First-principles data

* α-alumina in R-3c, no. 167, point defect La_Al, charge +1, spin 1/2, about C1 symmetry, nucleus: Al with 6 O at 1.78 to 2.22 Å, 2.22 Å from the atom with the most spin: r2SCAN on HSE06 geometries (remark: the isotropic part lacks core polarization) ²⁷Al Fermi contact coupling A_iso -15.8 MHz, ²⁷Al anisotropic hyperfine constant b (A∥ = a + 2b) 0.34 MHz